[hybrid DFT (HSE06)] Ge monovacancy near the interface between HfO2 and Ge(001), 7.5 Å into the Ge from interface 1, the upper (001) face of Ge against HfO2, at a site bonded to 4 Ge (remark: one site in one model): net spin moment (charge state -4) = 0.00 μB, shortest distance across the vacancy, Ge-Ge (charge state -4) = 3.00 Å
[hybrid DFT (HSE06)] O vacancy close to the o-Hf0.5Zr0.5O2(100)/a-Al2O3 heterointerface, 5.8 Å into the orthorhombic Hf0.5Zr0.5O2 from interface 2, at a site bonded to 2 Hf + 1 Zr (remark: one site in one model): net spin moment (charge state +1) = 1 μB, shortest distance across the vacancy, Zr-Hf (charge state +1) = 3.64 Å, largest Hirshfeld spin of one atom, on Zr (charge state +1) = 0.27 μB
[hybrid DFT (HSE06)] missing O atom with N added, near the boundary of amorphous HfO2 on amorphous InGa3Zn2O8, 1.4 Å into the amorphous InGa3Zn2O8 from interface 1 (remark: one site in one model; the passivant doesn't stay bonded at the defect; its depth differs with its charge): net spin moment (charge state +4) = 1 μB, length of the N atom's shortest bond, to O (charge state +4) = 1.160 Å, intrinsic atomic orbital (IAO) charge of the N atom (charge state +4) = 0.13 e, largest Hirshfeld spin of one atom, on N (charge state +4) = 0.61 μB
[hybrid DFT (HSE06)] interstitial H near the Si3N4/Si(111) interface, 0.9 Å into the amorphous Si3N4 from interface 1, bonded to 1 N at charge +1, bonded to 1 N at charge -1 (remark: one site in one model; the H stays a proton, with its electrons on the stack's own atoms): net spin moment (charge state -1) = 0.00 μB, length of the H atom's shortest bond, to N (charge state -1) = 1.018 Å, intrinsic atomic orbital (IAO) charge of the H atom (charge state -1) = 0.30 e
[hybrid DFT (HSE06)] V_O–H complex near the interface of SiO2 with Si(001), model 3, 0.3 Å into the Si from interface 1 (remark: one site in one model): net spin moment (charge state +1) = 0.00 μB, length of the H atom's shortest bond, to Si (charge state +1) = 1.676 Å, intrinsic atomic orbital (IAO) charge of the H atom (charge state +1) = -0.16 e
[hybrid DFT (HSE06)] near-interface V_O in a Hf0.5Zr0.5O2/SiO2/Si(001) heterostructure, 2.6 Å into the amorphous SiO2 from interface 4, the lower (001) face of Si against SiO2, at a site bonded to 2 Si (remark: one site in one model): net spin moment (charge state 0) = 0.00 μB, shortest distance across the vacancy, Si-Si (charge state 0) = 5.31 Å
[hybrid DFT (HSE06)] C at an interstitial site near the interface of nitrided SiO2 on 4H-SiC(11-20), 0.1 Å into the amorphous SiO2 from interface 2, bonded to 1 H + 1 N + 1 Si at charge +2, bonded to 1 O + 2 Si at charge -2 (remark: one site in one model; the defect moves or rebonds away from this site): net spin moment (charge state 0) = 0.00 μB, length of the C atom's shortest bond, to H (charge state 0) = 1.088 Å, intrinsic atomic orbital (IAO) charge of the C atom (charge state 0) = -0.59 e
[hybrid DFT (HSE06)] single nitrogen vacancy near the interface of fully strained Al0.5Ga0.5N on (0001)-oriented GaN, 1.6 Å into the GaN from interface 1, the Ga face, (0001), of GaN against Al0.5Ga0.5N, at a site bonded to 4 Ga (remark: one site in one model): net spin moment (charge state +3) = 0.00 μB, shortest distance across the vacancy, Ga-Ga (charge state +3) = 3.88 Å
[hybrid DFT (HSE06)] O vacancy with added OH near the Si4O5N2/Si(001) interface, 0.3 Å into the amorphous Si4O5N2 from interface 1 (remark: one site in one model; its depth differs with its charge): net spin moment (charge state +1) = 0.00 μB
[hybrid DFT (HSE06)] N vacancy near the interface of SiO2 on Si3N4 (model 2), 6.3 Å into the amorphous Si3N4 from interface 2, at a site bonded to 3 Si (remark: one site in one model): net spin moment (charge state +1) = 0.00 μB, shortest distance across the vacancy, Si-Si (charge state +1) = 2.49 Å
[hybrid DFT (HSE06)] interstitial O near the interface of amorphous HfO2 on amorphous Al2O3, 0.9 Å into the amorphous Al2O3 from interface 2, bonded to 2 O at charge +2, bonded to 2 Al + 2 Hf at charge -2 (remark: one site in one model; its depth differs with its charge): net spin moment (charge state +2) = 0.00 μB, length of the O atom's shortest bond, to O (charge state +2) = 1.402 Å, intrinsic atomic orbital (IAO) charge of the O atom (charge state +2) = 0.02 e
[hybrid DFT (HSE06)] an O vacancy with added NH near the interface of orthorhombic Hf0.5Zr0.5O2(100) on amorphous SiO2, 0.3 Å into the orthorhombic Hf0.5Zr0.5O2 from interface 1 (remark: one site in one model; the passivant doesn't stay bonded at the defect; its depth differs with its charge): net spin moment (charge state +5) = 1 μB, largest Hirshfeld spin of one atom, on N (charge state +5) = 0.48 μB
[hybrid DFT (HSE06)] a Si dangling bond (backed by three Si) with added F near the interface of HfSiO4 on Si(001), 0.7 Å into the Si from interface 1, the upper (001) face of Si against HfSiO4 (remark: one site in one model): net spin moment (charge state 0) = 0.00 μB, length of the F atom's shortest bond, to Si (charge state 0) = 1.599 Å, intrinsic atomic orbital (IAO) charge of the F atom (charge state 0) = -0.53 e
[hybrid DFT (HSE06)] interstitial H near the Si2N2O/Si(001) interface, 0.8 Å into the amorphous Si2N2O from interface 1, bonded to 1 Si at charge +1, bonded to 1 Si at charge -1 (remark: one site in one model): net spin moment (charge state 0) = 1 μB, length of the H atom's shortest bond, to Si (charge state 0) = 1.467 Å, intrinsic atomic orbital (IAO) charge of the H atom (charge state 0) = -0.14 e, largest Hirshfeld spin of one atom, on Si (charge state 0) = 0.29 μB
[hybrid DFT (HSE06)] near-interfacial O_i defect in an a-Al2O3/a-In3GaZn2O8 stack, 2.4 Å into the amorphous In3GaZn2O8 from interface 1, bonded to 2 Ga + 1 O at charge +2, bonded to 2 Ga + 1 Zn at charge -2 (remark: one site in one model; the defect moves or rebonds away from this site): net spin moment (charge state 0) = 0.00 μB, length of the O atom's shortest bond, to Ga (charge state 0) = 1.794 Å, intrinsic atomic orbital (IAO) charge of the O atom (charge state 0) = -0.89 e
[hybrid DFT (HSE06)] N vacancy near the interface of SiO2 on polar Al0.25Ga0.75N surfaces, 3.2 Å into the Al0.25Ga0.75N from interface 2, the N face, (000-1), of Al0.25Ga0.75N against SiO2, at a site bonded to 2 Al + 2 Ga (remark: one site in one model): net spin moment (charge state -1) = 0.00 μB, shortest distance across the vacancy, Al-Ga (charge state -1) = 2.82 Å